{"compound": "a shorted capacitor of tetragonal (P4mm) BaTiO3 (001) between Pt(001) electrodes", "system": "17 cation planes thick, ending in TiO2, fcc Pt strained to fit the film, abrupt single-domain model, with Al in place of all the outermost cations at its top interface, polarized toward the top interface, at the interface that the polarization points away from", "method": "r2SCAN+rVV10", "remark": "not checked against measurements", "areal density of contacts from the film's O to the electrode's Pt [per nm²]": 12.7, "shortest length of contacts from the film's O to the electrode's Pt [Å]": 2.11, "mean length of contacts from the film's O to the electrode's Pt [Å]": 2.11, "areal density of contacts from the film's Ti to the electrode's Pt [per nm²]": 25.4, "shortest length of contacts from the film's Ti to the electrode's Pt [Å]": 2.92, "mean length of contacts from the film's Ti to the electrode's Pt [Å]": 2.92}
{"compound": "Ni(cyclo[C(CHCH3)CHCHCHCH]) adsorbed on Ni-terminated δ-Ni2Si(100) (axes b < a < c) precovered with 15.3 Si per nm²", "system": "1.05 nm² cell", "method": "rev-vdW-DF2", "remark": "this method missed its lab check on clean surfaces; it binds differently on the clean surface", "change in adsorption energy from the clean surface (positive if weaker) [eV]": 0.70}
{"compound": "N3≡Ga• + SH near the polar-face SiO2/GaN interface", "system": "0.7 Å into the GaN from interface 1, the Ga face, (0001), of GaN against SiO2", "method": "TASK", "remark": "one site in one model; a metastable level in HSE06; a lower structure may be missing; the passivant also bonds to other atoms; a nearby site is lower; a lower state of another sort isn't counted; its depth differs with its charge; the same calculation in HSE06 missed its lab check", "transition level above valence band of GaN (+2/+1) [eV]": 0.84}
{"compound": "solid Pd(C9H5F5NO)2 (C9H5F5NO has SMILES [O-]C(=Cc1ccccn1)C(F)(F)C(F)(F)F)", "system": "molecular crystal, space group P21/c, 2 formula units per primitive cell", "method": "PBE0-D4//rev-vdW-DF2", "remark": "the same calculation in rev-vdW-DF2 missed its lab check on differences between like compounds; melting and decomposition are ignored; this method overstates metal-organics' vapor pressures, on average over tenfold", "log10 of the vapor pressure in Pa (25 °C)": -6.3, "log10 of the vapor pressure in Pa (150 °C)": 1.1, "log10 of the vapor pressure in Pa (200 °C)": 3.0, "log10 of the vapor pressure in Pa (250 °C)": 4.4, "sublimation temperature at a vapor pressure of 1 Torr [K]": 449}
{"compound": "ZrSiO4", "space_group": "I4_1/amd, #141", "system": "Al–Al defect pair (Al(Si)–Al(Si)), charge -1, spin 1/2, about Cs symmetry, nucleus: O with 1 Al at 1.73 Å and 2 Zr at 2.05 to 2.20 Å, 2.78 Å from the atom with the most spin, mean of 2 alike", "method": "DD-PBE0 on HSE06 geometries", "remark": "this charge is never the stable one", "isotropic ¹⁷O hyperfine coupling a [MHz]": -4.18, "axial ¹⁷O hyperfine coupling b (A∥ = a + 2b) [MHz]": -5.79, "net spin on the atom (in its Voronoi cell) [electrons]": 0.032}
{"compound": "periclase (MgO)", "system": "Ga–vacancy defect pair (Ga(Mg)–V(Mg)), charge +2, spin 3/2, about C2v symmetry, nucleus: O with 5 Mg at 2.13 to 2.23 Å, with the most spin, mean of 2 alike", "method": "HSE", "principal ¹⁷O hyperfine value (smallest in size) [MHz]": 22.2, "principal ¹⁷O hyperfine value (middle in size) [MHz]": 23.1, "principal ¹⁷O hyperfine value (largest in size) [MHz]": -90.4, "core-polarization part of the isotropic ¹⁷O hyperfine coupling [MHz]": 31.9}
{"compound": "reaction Al(acac)Cl* → Al(acac)* + Cl* on Al-terminated Ni2Al3(10-11)", "system": "acac: acetylacetonate", "method": "r2SCAN+rVV10//rev-vdW-DF2", "remark": "this method puts whole depositions too far uphill", "reaction energy (each species adsorbed separately) [eV]": 0.39}
{"compound": "gaseous WOCl4(thf)⁻", "system": "doublet, anion of: tetrachlorooxo(tetrahydrofuran)tungsten", "method": "ωB97X-D3(BJ)", "Hirshfeld charge on the W atom [e]": 0.48, "Hirshfeld charge on the lone O on the central W [e]": -0.31, "Hirshfeld charge on each Cl atom [e]": -0.30, "Hirshfeld charge on the tetrahydrofuran ligand [e]": 0.02, "Hirshfeld spin population on the W atom": 0.81, "Hirshfeld spin population on the lone O on the central W": -0.04}